Calculated properties

Calculations on trimethylaluminium adsorbed on pristine Mo(110) (1.12 nm² cell) with r2SCAN+rVV10 (remark: a lower, reacted state exists) yield a d(Al_ads–Mo_surf), shortest of 2.72 Å, a d(C_ads–Mo_surf), shortest of 2.56 Å and a Δd_max(Al–C)/d_0 upon adsorption of 3 %.